Simulation summary

r²SCAN gives HoLiSn (space group P6_3mc) an unscreened Drude plasma energy of 1.89 eV, a minimum unscreened ħω_p over polarizations of 1.70 eV, a ħω of the lowest plasmon of 13.42 eV, an αs (opaque sample) of 53 %, a visible light transmittance of a 10 nm film of 28 % and a spectral width of the indefinite-permittivity range of 0.00 eV.